First-principles data

We ran PBEsol on a substitutional indium impurity at the zinc site in ilmenite-type ZnSiO₃ in R-3, No. 148 (1 in 8) (remark: doubtful) and found that its net spin moment of the cell is 0.407 μB and its largest spin moment on one atom is 0.062 μB. We ran r²SCAN on a substitutional hydrogen impurity at the oxygen site in cristobalite-type GeO₂ in P4₁2₁2, No. 92 (1 in 16) and found that its net spin moment of the cell is 1 μB and its largest spin moment on one atom is 0.142 μB. When a substitutional aluminum impurity at the germanium site in BaZrGeO₅ in C2/c, No. 15 (1 in 4) is calculated with r²SCAN, the net spin moment of the cell is 1 μB and the largest spin moment on one atom is 0.531 μB. We ran HSE06 on a substitutional indium impurity at the zinc site in Zn₂MnPN₄ in Fmm2, No. 42 (1 in 8) (remark: doubtful) and found that its net spin moment of the cell is 0.250 μB and its largest spin moment on one atom is 4.133 μB. When a neutral O vacancy (site 8 of 12) in V5O12 in P1 (34-atom cell) is calculated with PBEsol, the net spin moment of the cell is 3.996 μB and the largest spin moment on one atom is 0.536 μB. When a substitutional nitrogen impurity at the oxygen site in HoOH in F-43m, No. 216 (25% N) is calculated with r²SCAN, the net spin moment of the cell is 17 μB and the largest spin moment on one atom is 3.966 μB. When As substituting for S in Hg3STe2 in I-4m2 (1 in 5) is calculated with rMS-RPBEl (remark: doubtful), the net spin moment of the cell is 0.499 μB and the largest spin moment on one atom is 0.074 μB. We ran GAM on a substitutional hafnium impurity at the titanium site in ilmenite-type NiTiO₃ (1 in 8) (remark: not the ground state) and found that its net spin moment of the cell is 16 μB and its largest spin moment on one atom is 1.514 μB. We ran r²SCAN on neutral interstitial oxygen in Fe₂ZrO₅ in Cmcm, No. 63 (48-atom cell) and found that its net spin moment of the cell is 0.000 μB and its largest spin moment on one atom is 3.992 μB. We ran MVS on Sb substituting for Te (next to 1 Ag and 2 In) in AgIn4AlTe8 in P-42m (1 in 16) (remark: doubtful) and found that its net spin moment of the cell is 0.333 μB and its largest spin moment on one atom is 0.122 μB. We ran PBEsol on a neutral vacancy on the gold sublattice in NaAuSe₂ in P2₁/c, No. 14 (32-atom cell) (remark: doubtful: the moment doesn't fit the electron count, so bands are partly filled on this k-mesh) and found that its net spin moment of the cell is 0.543 μB and its largest spin moment on one atom is 0.091 μB. When a substitutional tellurium impurity at the chlorine site in Cs₂SnCl₄Br₂ in I4/mmm, No. 139 (1 in 16) is calculated with r²SCAN, the net spin moment of the cell is 1 μB and the largest spin moment on one atom is 0.535 μB. We ran PBEsol on neutral interstitial arsenic in In₇GaAs₅Sb₃ in R3m, No. 160 (48-atom cell) (remark: doubtful: it relaxed to a cell whose proportions differ from the given one's by over 8%) and found that its net spin moment of the cell is 0.145 μB and its largest spin moment on one atom is 0.032 μB. We ran PBEsol on a neutral vacancy on the indium sublattice (site 2 of 3) in InAlN₂ in Cm, No. 8 (32-atom cell) (remark: doubtful) and found that its net spin moment of the cell is 1 μB and its largest spin moment on one atom is 0.564 μB. When a neutral vacancy on the indium sublattice (site 2 of 2) in In₂GaAl₃P₆ in P3m1, No. 156 (36-atom cell) is calculated with LDA (remark: doubtful), the net spin moment of the cell is 0.999 μB. We ran r²SCAN on a neutral vacancy on the zinc sublattice (site 1 of 3) in Mg₂Zn₅O₇ in Imm2, No. 44 (28-atom cell) and found that its net spin moment of the cell is 2 μB and its largest spin moment on one atom is 0.381 μB.